## lone yttrium atom on a free-standing one-layer 1H-TaS₂ membrane with one missing S atom in the top face, at the first-order saddle point of the penetration path
rev-vdW-DF2 results
height above the mid-plane of the sheet: -0.08 Å
Bader charge of Y: 1.70 e
Hirshfeld moment on Y: 0.00 Bohr magnetons
total magnetisation: 0 Bohr magnetons
minimum Y–S distance: 2.53 Å
minimum Y–Ta distance: 3.18 Å

## alpha-quartz SiO₂ [P3₂21], carbon replacing oxygen paired with an interstitial hydrogen atom, charge 0, spin 1/2, about C1 symmetry, nucleus: O with 2 Si at 1.60 to 1.62 Å, 2.75 Å from the atom with the most spin
r²SCAN on HSE06 geometries results
¹⁷O quadrupolar coupling constant CQ: -4.79 MHz
spin density integrated over the atom's Voronoi cell: 0.021 electrons

## amorphous InGaZnO₄ quenched at 270 K/ps, O atom (bonded to 3 In and 1 Zn at 1.95 to 2.24 Å), pristine, quenched model 3
r²SCAN with semicore states results
remark: such values missed their lab check; a learned potential made the glass
¹⁷O quadrupolar coupling constant C_Q: 1.74 MHz

## (100) surface of HfF₄ with one extra HfF₄ unit, ligand transfer F* + SiCl2(CH3)2 → Cl* + SiFCl(CH3)2, which hands Cl to the added Hf atom (originally bonded to 6 F), cell area 1.52 nm²
RPBE//r²SCAN+rVV10 results
remark: r2SCAN+rVV10 missed its lab check on barriers
energy barrier from the adsorbed state: 0.75 eV
transition-state energy relative to the separated reactants: 0.86 eV
reverse barrier from the adsorbed products: 0.83 eV
overall activation barrier including product desorption (maximum energy increase from any state to a subsequent one): 0.86 eV